Calculated properties

HSEsol gives a two-dimensional structure of WSSe (remark: doubtful) an electron affinity χ of 3.87 eV.

Experimentally, GeS (Pnma) has a band gap of 1.6 eV. GW (G0W0@PBE) gives orthorhombic GeS (Pnma) a calculated bandgap of 1.40 eV.